Relaxed structures from a DFT study of the aqueous oxidation of the Si-Si bond of SiH2(OH)-SiH2F (a cluster model of silicon) by HO2⁻; 3 further explicit waters, multistep oxidation

They can include metastable forms and fragments. Learned potentials proposed many of the starting structures.

An intermediate (1 F, 12 H, 6 O and 2 Si atoms, charge -1, singlet), relaxed in B3LYP-D4 in a continuum of water:
21
pbc="F F F"
O 1.207 -0.686 0.979
Si 1.897 0.793 0.696
Si 1.48 1.506 -1.51
F 2.704 2.682 -1.604
O 0.091 -1.299 -1.173
O -0.224 0.08 -1.537
O -1.304 -0.911 2.152
O -1.999 0.963 0.269
O -2.031 -2.433 -0.056
H 0.756 -1.056 0.1
H 3.369 0.732 0.933
H 1.363 1.788 1.671
H 0.329 2.397 -1.793
H 1.921 0.639 -2.626
H -0.922 0.373 -0.879
H -1.63 -1.581 1.506
H -0.353 -0.822 1.909
H -1.801 0.389 1.052
H -1.728 1.856 0.534
H -1.872 -3.388 -0.081
H -1.25 -2.022 -0.541
